Simulation summary

Task: estimate the harmonic transition-state theory on r2SCAN+rVV10//rev-vdW-DF2 result for the reaction Rh(MeCp)(chd)* → Rh(MeCp)* + chd* on Rh(100) (chd: 1,3-cyclohexadiene) (remark: the same calculation in rev-vdW-DF2 missed its lab check on barriers; a ligand is bound by another atom than usual; an adsorbate's ring lies on the surface, and has nearly left its metal; the path may rise further; only an estimate, as no saddle converged).
Answer: base-10 logarithm of the per-site reverse rate constant in s⁻¹ at 300 °C and unit coverages -18.1

Q: What does r2SCAN give for an O atom (bonded to 4 In; 2.81 Å from the defect) at interstitial H (charge -1; as H on metal; nearest metals In at 1.8 Å, In at 2.3 Å, In at 2.5 Å, In at 3.1 Å and In at 3.1 Å) in a-In-Zn-O (cation ratio In:Zn = 5:1) (remark: not checked against measurements; a learned potential made the glass; usually not the lowest form at this charge; includes a lasting rearrangement of the glass; without the cell's charged background, about 0.2 eV higher per unit of positive charge; with the core hole its sign may differ)?
A: The initial-state O 1s core-level shift (CLS) from the mean O binding energy in the defect-free film is 0.35 eV and the ΔEB(O 1s, initial state) with respect to the same site in the defect-free cell is -0.08 eV.

Task: estimate the r2SCAN+rVV10//rev-vdW-DF2 result for the reaction AlI3* → AlI2* + I* on Al-terminated θ-CuAl2(001) precovered with 1.1 iPr-amd per nm² (1.83 nm² cell, iPr-amd: N,N'-diisopropylacetamidinate) (remark: the same calculation in rev-vdW-DF2 missed its lab check on clean surfaces' barriers; the surface itself rearranges; the layer rearranges into a higher form than its reference, and a lower one may exist).
Answer: forward barrier Ea,fwd, referenced to the adsorbed reactant 0.22 eV and Ea,app (from the gas-phase reactant) -2.10 eV

Q: What does detailed balance with unit sticking on optB88-vdW//rev-vdW-DF2 give for AlH2(CH3)* on Al-terminated NiAl(100) (remark: the same calculation in rev-vdW-DF2 missed its lab check on binding energies)?
A: The log10 of the rate constant for desorption in s⁻¹ at 200 °C is -11.3, the log10 of the rate constant for desorption in s⁻¹ at 300 °C is -6.4 and the log10 of the rate constant for desorption in s⁻¹ at 400 °C is -3.0.

Task: estimate the r2SCAN with a full core hole result for an O atom (neighbours Zn at 1.86 Å (which has 3 O), Zn at 1.95 Å (4 O), Zn at 2.02 Å (4 O), Zn at 2.12 Å (5 O); 2.69 Å from the defect) at an O vacancy (charge +2; the missing O was bonded to 1 In and 3 Zn; nearest metals Zn at 2.2 Å, Zn at 2.4 Å, Zn at 2.4 Å, In at 2.6 Å and Zn at 3.1 Å) in amorphous In-Zn oxide (In:Zn = 1:3) (1 eV broadening, energy scale calibrated to ZnO's measured peak) (remark: such values missed their lab check; a learned potential made the glass).
Answer: E_peak (O K-edge XAS, peak 5 of 5) 546.3 eV

Q: What does r2SCAN with semicore states give for an O atom (bonded to 3 In and 1 Zn at 1.96 to 2.50 Å) in amorphous InGaZnO4 generated with a cooling rate of 3 K/ps (melt-quench model no. 6, without defects) (remark: such values missed their lab check; a learned potential made the glass)?
A: The nuclear quadrupole coupling constant C_Q of ¹⁷O is -2.60 MHz.

Task: estimate the ωB97X-D3(BJ) result for the entrance-channel complex of the protolysis IrCl(CO)3(g) + (CH3)2NNH2(g) → Ir(CH3N(CH3)NH)(CO)3(g) + HCl(g) (2S+1 = 1).
Answer: entropy change from the isolated reactants at 298 K and 1 bar -180.4 J/(mol K) and Hirshfeld charge of the first reactant fragment -0.13 e

Task: estimate the rev-vdW-DF2 result for the reaction (CH3)2NNH2* → N(CH3)2* + NH2* on Ru(0001) precovered with 1.3 hfac per nm² (1.59 nm² cell, hfac: hexafluoroacetylacetonate).
Answer: length of the breaking N-N bond at the TS 2.01 Å, TS imaginary mode frequency with a frozen slab (absolute value) 309 1/cm, q_ads(TS), net Bader charge -0.01 e and ZPE correction to Ea,fwd -0.12 eV

Task: estimate the rev-vdW-DF2 result for the band of the symmetric Si-Cl stretch of Cl bonded to Si (the higher in wavenumber of 2 such; one mode per cell) at the reacting site after the step O-H* + Si2Cl6 → O-Si(SiCl3)Cl2* + HCl (SiCl3 = trichlorosilyl) on a-SiO2 surface at a coverage of 4.1 OH/nm² (supercell cross-section 1.5 nm²) (remark: not checked against measurements; one small patch, and a learned potential made the glass; the product may have lower forms; less sure, as it couples to atoms that were held).
Answer: per-cell infrared absorption intensity for light polarized normal to the surface 23 km/mol

Q: What does HSE06-D3//r2SCAN+rVV10 give for bare 4H-SiC(11-20) with adsorbed BCl3 (coverage 0.93 per nm², reacted: split into BCl2 (on C and Si) and Cl (on Si), 1 B-Cl bond opened) (remark: the same calculation in r2SCAN+rVV10 missed its lab check; other products may be lower)?
A: The reaction energy for chemisorption from the gas, with reaction at the surface (negative = exothermic) is -3.69 eV.

Task: estimate the RPBE//rev-vdW-DF2 result for the bond-breaking step HCOOH* → COOH* + hydrogen adatom on molybdenum (110) with a preadsorbed N(CH3)2 density of 2.7 nm⁻² (cell cross-section 1.12 nm^2) (remark: not checked against measurements).
Answer: ΔrE for separately adsorbed species -0.86 eV

Task: estimate the transition-state theory on r2SCAN+rVV10 with PBEsol's prefactor result for a Si adatom on Ir(110) (remark: this method missed its lab check on barriers; the program warned about an electronic state; the slab's magnetism may be an artefact).
Answer: Γ_hop per path in the easiest direction at 25 °C 1.1e+07 s⁻¹, Γ_hop per path in the easiest direction at 100 °C 1.4e+08 s⁻¹, Γ_hop per path in the easiest direction at 250 °C 2.3e+09 s⁻¹ and Γ_hop per path in the easiest direction at 400 °C 1.1e+10 s⁻¹

Q: What does RPBE on r2SCAN geometries give for substitutional Cu on the Si site in Ni3Si (Pm-3m) (Δμi ≤ 0 and vacancy E_f ≥ 0 as the only bounds on the rich limits, no limits from other compounds) (remark: not checked against measurements)?
A: The dissolution energy of Cu from bulk Cu (Ni-rich) is 0.42 eV and the dissolution energy of Cu from bulk Cu (Si-rich) is 2.12 eV.

Q: What does r2SCAN ΔSCF on r2SCAN+rVV10 geometries give for a surface Zn atom (bonded to 3 O, and to N of the adsorbate; 0.1 Å above the adsorbate-free surface's top heavy atom; one of 2 alike) beside the adsorbed product of the step SiH2(NEt2)2 → SiH2(NEt2)* + NEt2* on adsorbate-free wurtzite-type ZnO(10-10) (θ = 0.75 nm⁻²) (remark: its lab check passed, but had no case like this; the product may have lower forms)?
A: The ΔBE(Zn 2p3/2) vs. the substrate peak is -0.02 eV, the Zn 2p3/2 BE shift from the substrate line (initial-state part only) is 0.02 eV and the final-state contribution to the Zn 2p3/2 core-level shift relative to the substrate peak is -0.04 eV.

Q: What does harmonic transition-state theory on optB88-vdW//rev-vdW-DF2 give for Mo(NH2)(CO)4* decomposition to Mo(NH)(CO)4* + H* over Mo/N-terminated β-Mo2N(001) (remark: the same calculation in rev-vdW-DF2 missed its lab check on barriers; a ligand is bound by another atom than usual; the barrier may be far too high, as the path may not begin at the reactant's lowest pose)?
A: The log10(k1/s⁻¹), forward step, T = 200 °C is -1.8, the log10(k1/s⁻¹), forward step, T = 300 °C is 0.9 and the log10(k1/s⁻¹), forward step, T = 400 °C is 2.8.

Q: What does LAK on r2SCAN geometries give for an In atom (bonded to 6 O; 3.90 Å from the defect) at an O vacancy holding one H (charge -1; as H on metal; the missing O was bonded to 3 In and 1 Ga; nearest metals Ga at 1.7 Å, In at 2.0 Å, In at 2.4 Å, In at 2.7 Å and In at 2.9 Å) in a-In-Ga-O (cation ratio In:Ga = 1:1) (remark: such values missed their lab check, which had only other elements; a learned potential made the glass; the structure isn't a minimum in HSE06; it may ionize in a larger cell; metals trap two of the electrons, and in HSE06 such forms are almost never as stable as charge +1; the sign means little, as η is near 1)?
A: The QCC C_Q for In-115 is -197 MHz.